Simulation summary

crystal  symmetry  case  method  remark  result
Zn4Cd2STe4Se  Cm, monoclinic  -  revPBE0  doubtful: it includes the strain energy of another functional's geometry  formation energy referenced to the Cm phases of Cd2Zn4STe5 and Cd2Zn4SSe5 14.15 meV atom⁻¹
CsPS3  Immm, orthorhombic  -  HSE06  -  theoretical widest DOS gap near the Fermi level EF 3.043 eV; theoretical energy gap between occupied and unoccupied states 3.043 eV
LaY2Ag6Al6  Fmmm  -  r²SCAN  -  V/N 20.5 A^3/atom
ReMoW2S8  Imm2, orthorhombic  -  LDA  -  density of electronic states g(E) within roughly 0.4 eV on either side of the Fermi level 0.251 states/eV per atom
SiO2  I-42d, tetragonal  substitutional Fe on the Si site (Fe_{Si}), doped with 25% iron  r²SCAN  doubtful: the cells may differ in a second way, such as a distortion that only some of them made, so their differences needn't come from the stated change  lattice constant a 4.950 Å; unit-cell parameter c 7.709 Å; average nearest-neighbor distance at the 4-coordinate dopant site 1.774 Å; relative change in volume per atom 5.559 %
La2GeS5  Pbam, orthorhombic  (100) surface plane, d_slab = 7.7 Å  HSE12  -  ionisation energy 6.89 eV
ordered Ba0.5Ca0.5Cu4P2  C2/m, monoclinic  -  WC  -  density of electronic states g(E) within roughly 0.4 eV on either side of the Fermi level 0.349 states/eV per atom
wurtzite-stannite SnZnCu2S4  -  substitutional Te on the S site (Te_{S}) (site 1 of 3), sublattice concentration 1/16  HISS  doubtful  theoretical widest DOS gap near the Fermi level EF 1.502 eV
ordered Ba0.5Sr0.25Ca0.25  P4/mmm, tetragonal  substitutional Y on the Sr site (Y_{Sr}), sublattice concentration 1/8  PBEsol  -  density of electronic states g(E) within roughly 0.4 eV on either side of the Fermi level 1.489 states/eV per atom
Pd3RhSc4  P4/mmm, tetragonal  -  PET-MAD-S 1.6 (machine-learned potential)  -  bulk modulus B0 108 GPa
ordered AgGaSe1.5Te0.5  C2, monoclinic  substitutional Sb on the Se site (Sb_{Se}) (site 1 of 2), sublattice concentration 1/12  r²SCAN+D3(BJ)  doubtful  total magnetic moment per cell 0.198 μ_B; largest atomic spin magnetic moment 0.048 μ_B
Al3GaIn2Sb6  P1, triclinic  neutral In vacancy (V_{In}), 36-atom simulation cell, with respect to the elemental phases  r²SCAN  doubtful  formation energy E_f 2.92 eV